Computed values

With r2SCAN, we obtain for Y$_{2}$HfO$_{5}$ (space group Cmcm, #63) (under biaxial strain of +1.2% in the (001) plane) a mean atomic volume of 15.7 A^3/atom.

With HSE06, we obtain for InHBr2 (space group I4/mcm) a bulk modulus K of 14 GPa.

With SOGGA11, we obtain for Sc$_{4}$P$_{3}$Bi (space group Pm$\bar{3}$m, #221) a formation energy per atom of -1.42 eV/atom.

Calculations on LaAlS$_{3}$ (space group R$\bar{3}$c, #167) (uniaxially strained by +3% along [1$\bar{1}$00], zero transverse strain) with PBEsol yield a calculated minimum direct energy gap of 1.288 eV.

With r2SCAN, we obtain for Ti$_{2}$MoS$_{2}$Se$_{4}$ (space group P3m1, #156) (remark: doubtful: it includes the strain energy of another functional's geometry) a formation energy per atom of -1.05 eV/atom.

With r2SCAN, we obtain for C (space group C2/m, #12) (+1% strain applied along the [100] axis) an a-axis lattice constant of 7.115 Å, a b-axis lattice constant of 2.514 Å, a unit-cell edge length c of 4.281 Å, a crystal density of 3.244 g/cm³, a ⟨d$_{NN}$⟩ of 1.530 Å and a shortest C–neighbor distance in the first coordination shell of 1.519 Å. When unstrained C (hexagonal, P63/mmc) is measured, the density is 2.26 g/cm³ (293 K).

Calculations on Mo$_{3}$V$_{2}$ (space group P4/mmm, #123) with r2SCAN yield a formation energy per atom of -0.12 eV/atom.

Calculations on AuNiPd$_{2}$ (space group P3m1, #156) with PET-OMat-S (machine-learned potential) yield a wavenumber of the lowest-lying optical phonon at the Brillouin zone centre (negative if imaginary) of 50.25 cm⁻¹.